Calculated properties

scalar-relativistic ωB97M-V predicts that a neutral S atom interacting with a neutral Pd atom in vacuum (lowest electronic state found, relative to the separate atoms) (remark: not checked against measurements) has an interatomic potential at 0.25 Å of 7915.3 eV, an interatomic potential at 0.3 Å of 5249.7 eV, an interatomic potential at 0.35 Å of 3648.4 eV, an interatomic potential at 0.4 Å of 2549.5 eV, an interatomic potential at 0.45 Å of 1823.7 eV and an interatomic potential at 0.5 Å of 1339.9 eV.

ωB97M-V/SMD//B3LYP-D4 predicts that the aqueous cleavage of the Si-N bond of Si(NH2)3-NH2 (a cluster model of silicon nitride) by H3PO4 with H3O⁺ (3 further explicit waters, etchant at 1 mol/L, its parts already together, associative path) (remark: this method missed its lab check) has an electronic energy of the third transition state (formation of the Si–O bond) with respect to the isolated reactants of -185.1 kJ/mol, an electronic energy change from the separate reactants to the fourth intermediate (adduct) of -232.1 kJ/mol, a fifth-intermediate (adduct) electronic energy referenced to the reactants at infinite separation of -231.8 kJ/mol, an electronic energy of the fourth transition state relative to the separated reactants (2 H transfers) of -219.5 kJ/mol, an electronic energy of the sixth intermediate relative to the separated reactants (adduct) of -293.7 kJ/mol and an electronic energy of TS5 (Si–N bond cleavage) relative to the separated reactants of -218.4 kJ/mol.

ωB97M-V/SMD//B3LYP-D4 predicts that OH⁻-induced rupture of the Si–F bond of Si(OH)$_{2}$F-F in aqueous media (3 further explicit waters, etchant at 1 mol/L, associative path) (remark: this method missed its lab check) has a ΔG(separated reactants → reactant complex) at 25 °C of -36.0 kJ/mol, a Gibbs free energy of the first transition state (Si-O bond formation and H transfer) relative to the separated reactants at 25 °C of 18.1 kJ/mol, a ΔG(INT) vs. separated reactants (adduct, 25 °C) of -57.9 kJ/mol, a Gibbs energy of the Si–F cleavage transition state (TS2) at 25 °C measured from the reactants at infinite separation of -37.3 kJ/mol and a G$_{rel}$ of the product complex (25 °C, reference: infinitely separated reactants) of -51.6 kJ/mol.

ωB97X-D3(BJ) gives the precomplex for the vapor-phase conversion of MoF$_{6}$ and Si(NH$_{2}$)(OSiH$_{3}$)$_{3}$ into Mo(NHSi(OSiH$_{3}$)$_{3}$)F$_{5}$ and HF (singlet; second reactant: a molecular model of an amino group on oxide; surface modeled: silicon oxynitride) a distance between the Mo and F atoms whose bond is broken in the reaction of 1.86 angstrom, a MBO of the Mo–F bond that breaks in the reaction of 0.96, a distance between the H and N atoms whose bond is broken in the reaction of 1.02 angstrom, a MBO of the H–N bond that breaks in the reaction of 0.91, a Mo-N bond distance (bond that forms during the reaction) of 2.25 angstrom and a Mo-N MBO (bond formed on reaction) of 0.62.

transition-state theory on r²SCAN+rVV10 predicts that the reaction RuCp2 → C10H9Ru* + H* (by C-H scission, on the surface's metal atoms; RuCp2 = bis(cyclopentadienyl)ruthenium) at a full inhibitor layer of acetic acid (bound by AcOH → C2H3O2* + ½ H2; 5.6 per nm²), less one molecule per cell, on clean (100) surface of TiN (1.78 nm² cell, gas at 10 Pa) (remark: not checked against measurements; from a constrained structure, not a true saddle; with estimated vibrations) has an Arrhenius parameter E$_{a}$ for the rate constant from the adsorbed state at 250 °C of 1.44 eV, a log10 of the attempt frequency for reaction from the adsorbed state in s⁻¹ at 250 °C of 12.8, a log10 of the rate constant from the adsorbed state in s⁻¹ at 250 °C of -1.1 and a log10 of the reactive uptake coefficient at 250 °C of -7.8.

r²SCAN gives the Σ11 (113)[1-10] symmetric tilt grain boundary in rock-salt ZrN (remark: not checked against measurements) a work of separation per unit area of 2.57 J/m².

HSE06 on r²SCAN geometries gives an In atom (bonded to 6 O; 3.36 Å from the defect) at an O vacancy holding one H (charge +1; as H on metal; the missing O was bonded to 1 In and 2 Ga; nearest metals Ga at 2.1 Å, In at 2.3 Å, Ga at 2.7 Å, Ga at 3.3 Å and In at 3.5 Å) in amorphous oxide of In and Ga in the atomic ratio 3:1 (remark: such values missed their lab check, which had only other elements; a learned potential made the glass) an indium-115 quadrupolar coupling C_Q of 191 MHz.

r²SCAN predicts that an O atom (bonded to 2 In, 1 Ga and 1 Zn; 2.25 Å from the defect) at interstitial H (charge +1; as a hydroxyl; nearest metals Ga at 2.3 Å, Zn at 2.4 Å, Zn at 2.5 Å, Zn at 2.6 Å and In at 3.1 Å) in amorphous In-Ga-Zn oxide (In:Ga:Zn = 1:1:2) (remark: such values missed their lab check; a learned potential made the glass) has a ¹⁷O NMR quadrupolar coupling parameter C_Q of 2.90 MHz and an EFG asymmetry parameter η of 0.76.

transition-state theory on optB88-vdW//r²SCAN+rVV10 gives the reaction AlEt3 → C6H14Al* + H* (by C-H scission; AlEt3 = triethylaluminium) on clean Cu(111) surface (0.88 nm² cell, gas at 10 Pa) (remark: r2SCAN+rVV10 missed its lab check on sticking probabilities; assumes that the H is carried off; crowded by its periodic images) a log10 of the net rate per site in s⁻¹ at 150 °C, ignoring competing reactions of 2.5, a log10 of the net rate per site in s⁻¹ at 250 °C, ignoring competing reactions of 1.8, a log10 of the net rate per site in s⁻¹ at 350 °C, ignoring competing reactions of 1.4 and a log10 of the net rate per site in s⁻¹ at 450 °C, ignoring competing reactions of 1.1.

transition-state theory on rev-vdW-DF2//r²SCAN+rVV10 predicts that the reaction O-H* + GeCl4 → O-GeCl3* + HCl on methylated amorphous SiO2 (a model of SiOCH), with 2.8 Si-CH3 and 1.4 OH per nm² (1.45 nm² cell, gas at 10 Pa) (remark: not checked against measurements; one patch of a glass that a learned potential made; the slab may have a lower form) has an activation energy from the local Arrhenius slope for gaseous product desorption at 250 °C of 0.18 eV and a base-10 logarithm of the product desorption rate constant in s⁻¹ at 250 °C of 12.6.

ωB97M-V//ωB97X-D3(BJ) predicts that gaseous SbEt⁺ (cation of: ethylantimony) has a multiplicity of the most stable spin state of 2.

PBEsol (partly with r²SCAN force constants) + T-matrix and Boltzmann transport gives substitutional P on the N site (P$_{N}$) in wurtzite GaN (neutral, 1e20 defects/cm³) (remark: the same calculation in r2SCAN missed its lab check) a κ$_{L}$ (⊥ c, 300 K) of 151 W/(m·K) and a lattice thermal conductivity along the c axis at room temperature of 151 W/(m·K).

r²SCAN gives an O atom (bonded to 2 In and 1 Zn; to 2 In and 2 Zn without the defect; 1.46 Å from the defect) at interstitial H (charge -1; as a hydroxyl; nearest metals Zn at 2.3 Å, Zn at 2.4 Å, In at 2.5 Å, In at 2.7 Å and In at 3.3 Å) in a-In–Ga–Zn–O with cation ratio In:Ga:Zn = 2:1:2 (remark: such values missed their lab check; a learned potential made the glass; metals trap two of the electrons, and in HSE06 such forms are almost never as stable as charge +1; includes a lasting rearrangement of the glass) a ¹⁷O NMR quadrupolar coupling parameter C_Q of 3.24 MHz and an EFG asymmetry parameter η of 0.80.

RPBE//rev-vdW-DF2 gives the surface reaction CH$_{3}$CH$_{2}$OH_ads → CH$_{3}$CH$_{2}$O_ads + H_ads on single-crystal Ni(111) (remark: not checked against measurements) a ΔE$_{rxn}$ (species adsorbed separately) of -0.35 eV.

RPBE//rev-vdW-DF2 predicts that the surface reaction CH$_{3}$CNHCH_ads → CH$_{3}$CNCH_ads + H_ads on single-crystal Ir(111) (remark: not checked against measurements) has a ΔE$_{rxn}$ (species adsorbed separately) of 0.62 eV.

BEEF-vdW on rescaled rev-vdW-DF2 geometries predicts that I in place of one Mo atom 2.3 Å below the Mo/Si-terminated tetragonal MoSi2(110) surface (I relaxes off the site) (remark: the same calculation in rev-vdW-DF2 missed its lab check on pure metals; a host atom moved far off its site; metastable, as a structure with a displaced host atom lies over 1 eV lower) has a formation energy of substitutional I on the Mo site relative to HI(g) − 1/2 H$_{2}$(g) and Mo(s) of 6.14 eV and a ΔE$_{seg}$ (this site minus the equivalent site at 4.6 Å depth) of -2.15 eV.